Calculated properties

Task: estimate the DFT (PBEsol) result for Pb3ZrTi2O9 (P4/mmm, no. 123).
Answer: mean electron effective mass 0.72 m_e

Q: What does DFT (LDA) give for V2O5 (Pmmn, no. 59) (-1% [100] uniaxial strain)?
A: The mean electron effective mass is 1.92 m_e.

Task: estimate the vdW-DF-C09 result for Ge4SSe3 (Pm, no. 6).
Answer: mean electron effective mass 0.20 m_e

Q: What does PBE+D3(BJ) give for Ag2Al2SeS3 (C2, no. 5) (+3% (001) biaxial strain)?
A: The mean electron effective mass is 0.19 m_e.

Task: estimate the DFT (LDA) result for Ba2TiSnO6 (P4/mmm, no. 123) (+0.5% (001) biaxial strain).
Answer: mean electron effective mass 0.27 m_e

Task: estimate the SCAN result for alpha-B6O (-4.5% [0001] uniaxial strain).
Answer: mean electron effective mass 0.34 m_e

Q: What does DFT (PBE) give for zinc-blende CuBr (+2% (111) biaxial strain)?
A: The mean electron effective mass is 0.12 m_e.
Experimentally, unstrained CuBr (cubic (Td), F-43m) has an electron mass of 0.25 m_e (single crystal).

Q: What does DFT (r2SCAN) give for In3GaTeSe3 (P3m1) (+2% uniaxial strain along [0001])?
A: The mean electron effective mass is 0.12 m_e.

Task: estimate the DFT (PBEsol) result for InAl2As2Sb (Imm2, no. 44).
Answer: mean electron effective mass 0.06 m_e

Task: estimate the DFT (PBE) result for HfTiO4 (P-421m, no. 113) (+1% [100] uniaxial strain) (remark: doubtful).
Answer: mean electron effective mass 3.29 m_e

Q: What does DFT (PBE) give for MgZn3O4 (P3m1, no. 156) (-2.25% (10-10) biaxial strain)?
A: The mean electron effective mass is 0.20 m_e.

Q: What does SCAN give for LuInO3 (R-3c, no. 167)?
A: The mean electron effective mass is 0.29 m_e.

Q: What does DFT (PBEsol) give for Cd4SSe2Te (Cm, no. 8)?
A: The mean electron effective mass is 0.05 m_e.

Q: What does DFT (PBEsol) give for AlBAs2 (I212121, no. 24) (under uniaxial strain of -3% in the [001] direction, other dimensions fixed)?
A: The mean electron effective mass is 0.34 m_e.

Task: estimate the DFT (PBE) result for a sheet of As4Se3S3 (+4% uniaxial strain along a shortest lattice vector, other dimensions held).
Answer: mean electron effective mass 0.94 m_e

Q: What does LAK give for a sheet of Hf2ZrTiS8?
A: The mean electron effective mass is 0.64 m_e.

Task: estimate the GFN1-xTB (tight binding) result for zinc-blende SiC (-0.75% [110] uniaxial strain) (remark: doubtful).
Answer: mean electron effective mass 0.43 m_e
Measurements on unstrained SiC (zincblende, F-43m) find an electron mass of 0.31 m_e.

Q: What does DFT (PBE) give for MgZnGa4O8 (F-43m, no. 216)?
A: The mean electron effective mass is 0.25 m_e.

Task: estimate the DFT (PBEsol) result for Al2PSb (P3m1, no. 156) (-1% [11-20] uniaxial strain) (remark: doubtful: the gap is so narrow that the bands may be inverted).
Answer: mean electron effective mass 0.16 m_e

Q: What does DFT (PBEsol) give for Ti3GeO8 (Pm, no. 6) (under uniaxial strain of +2% in the [010] direction, other dimensions fixed) (remark: doubtful)?
A: The mean electron effective mass is 1.47 m_e.

Q: What does DFT (PBEsol) give for Pb2ZrTiO6 (Amm2, no. 38) (-1% [100] uniaxial strain) (remark: doubtful)?
A: The mean electron effective mass is 0.47 m_e.

Q: What does DFT (LDA) give for Ga4P3As (Amm2) (remark: doubtful)?
A: The mean electron effective mass is 0.18 m_e.

Task: estimate the optB88-vdW result for WMoTe4 (P-6m2) (-2.25% biaxial strain in the (0001) plane).
Answer: mean electron effective mass 0.42 m_e

Q: What does DFT (r2SCAN) give for Ti2GeO6 (C2) (remark: doubtful)?
A: The mean electron effective mass is 1.92 m_e.

Task: estimate the PBE+D3(BJ) result for Hf3ZrS6Se2 (Pm, no. 6).
Answer: mean electron effective mass 0.47 m_e

Task: estimate the DFT (PBE) result for ScIn2GaO6 (R3) (+2% biaxial strain in the (0001) plane, other dimensions held).
Answer: mean electron effective mass 0.25 m_e

Task: estimate the TPSS result for YLuSi2O7 (C2, no. 5) (-0.8% [001] uniaxial strain).
Answer: mean electron effective mass 0.49 m_e

Task: estimate the DFT (PBE) result for SnSiGe2 (I-42d, no. 122) (+1.5% (001) biaxial strain) (remark: doubtful: the gap is so narrow that the bands may be inverted).
Answer: mean electron effective mass 0.02 m_e

Q: What does DFT (LDA) give for B2 KI (+0.8% (110) biaxial strain)?
A: The mean electron effective mass is 0.27 m_e.
In experiments on unstrained KI (NaCl structure, Fm-3m), the electron mass is 0.398 m_e (band mass, not polaron mass).

Task: estimate the WC result for Sc3InN4 (R-3m, no. 166) (under uniaxial strain of +2.4% in the [0001] direction, other dimensions fixed).
Answer: mean electron effective mass 0.40 m_e

Q: What does DFT (LDA) give for InB3N4 (Imm2, no. 44) (at p = 3 GPa) (remark: doubtful)?
A: The mean electron effective mass is 0.84 m_e.

Task: estimate the DFT (LDA) result for PbZn4S5 (I-4m2) (remark: doubtful).
Answer: mean electron effective mass 0.93 m_e